HSE06 gives a nitrogen substitutional on oxygen in monoclinic HfO2 in P21/c (3-fold Hf-coordinated O site, mean distance 2.08 Å, total magnetic moment 0 μB for q = +3 and 1 μB for q = +2, metastable configuration for q = +3) (remark: one charge is never the lowest (negative U); a lower electronic state was found; such values missed their lab check) an energy released on relaxing charge state +3 from the equilibrium geometry of charge state +2 to its own of 1.20 eV, a dimensionless Huang–Rhys coupling constant S for the defect relaxing in charge state +3 from its charge +2 geometry of 33, an effective phonon frequency ħΩ for charge state +3 in the +3/+2 configuration coordinate diagram of 31 meV, an energy released on relaxing charge state +2 from the equilibrium geometry of charge state +3 to its own of 1.48 eV, a dimensionless Huang–Rhys coupling constant S for the defect relaxing in charge state +2 from its charge +3 geometry of 38 and an effective phonon frequency ħΩ for charge state +2 in the +3/+2 configuration coordinate diagram of 35 meV.
LAK on r2SCAN geometries predicts that an In atom (neighbours O at 2.01, 2.05, 2.08, 2.30 and 2.34 Å; nearest metal Ga at 3.14 Å; 4.95 Å from the defect) at an O vacancy holding two H (charge +1; as two H on metals; the missing O was bonded to 1 Ga and 2 Zn; nearest metals Zn at 1.7 Å, Zn at 2.6 Å, Ga at 3.5 Å, Zn at 3.5 Å and Zn at 3.5 Å) in amorphous InGaZnO4 (remark: a learned potential made the glass; the isotropic part lacks core polarization; this form is never the stable one in HSE06) has an A_iso(¹¹⁵In) of 13.2 MHz, a principal ¹¹⁵In hyperfine coupling constant of least magnitude of 12.5 MHz, a second-strongest principal hyperfine coupling to the indium-115 nucleus of 12.5 MHz and a ¹¹⁵In hyperfine coupling tensor principal component (largest in magnitude) of 14.7 MHz.
r2SCAN+rVV10 gives the etch step (*N)SiF3 + CHF3(g) → *N(CHF2) + SiF4(g) (CHF3 breaking the last Si-N back bond; once the site has reacted with 2 HF) on β-Si3N4(0001) with 6.0 F and 6.0 NH per nm² (1.50 nm² cell) (remark: this method missed its lab check on barriers; a lower path may exist) an E(TS) − E(adsorbed state) of 3.23 eV, a transition state energy with respect to the separated reactants of 2.84 eV, an ETS − E_products(ads) of 3.60 eV and an overall energy barrier, desorption included (largest energy rise from any state to any later state) of 3.23 eV.
PBEsol gives the tungsten impurity atom on the (111) facet of Cu in Fm-3m (W adsorbed on the terrace, one atom every 7.6 Å along the step direction, unreconstructed stepped (332) surface with 11.7 Å wide terraces separated by close-packed, {111}-microfaceted B steps) (remark: converged only to about 0.04 eV) a work function minus that of the bare surface of -0.44 eV.
harmonic transition-state theory on rev-vdW-DF2 predicts that Zn(C2H5)F(a) → Zn(C2H5)(a) + F(a) on the W(110) facet (remark: this method missed its lab check on barriers; no saddle, as the path falls straight to the products) has a log10 of the reverse rate constant in s⁻¹ at 300 °C, per site at unit coverages of 10.7 and a log10 of the fraction of gas-phase collisions with the surface that lead to reaction at 300 °C of 0.0.
r2SCAN with HSE06 band edges gives a molybdenum interstitial defect in YAG (Y3Al5O12) in Ia-3d (remark: a lower state may be missing; an unsure finite-size correction) a ZPL (e⁻ capture at q = +4) of 3.57 eV, a lattice relaxation energy for electron capture by the +4 charge state of 1.13 eV, an average phonon energy for electron capture in charge state +4 of 80 meV, a lower bound to the Huang-Rhys S factor for electron capture at a centre in charge state +4 of 14.0, a classical electron capture barrier for charge state +4 of 1.32 eV and a spectral width of the emission at T = 300 K (e⁻ capture, initial q = +4) of 0.74 eV.
HSE06 predicts that a germanium substitutional on nitrogen in wurtzite GaN (total magnetization (μB): 0 for q = +5, 1 for q = +4, metastable minimum for q = +5) (remark: it has rearranged away from the named sites; the same atoms are lower as another defect; one charge is never the lowest (negative U); an unsure charge correction; one charge would lose its carrier to a band; such values missed their lab check) has a spectral width of the emission at T = 0 K (e⁻ capture, initial q = +5) of 0.39 eV.
RPBE//r2SCAN+rVV10 gives the etch step (*O)3SiCl + HF(g) → (*O)2SiClF + *OH (HF breaking the Si-O back bond) on α-cristobalite SiO2(101) with 4.9 single silanols per nm² (1.63 nm² cell) (remark: r2SCAN+rVV10 missed its lab check on barriers) an E_act (adsorbed reactants → TS) of 1.68 eV, a TS energy relative to isolated reactants of 1.34 eV and a reverse activation barrier of 0.07 eV.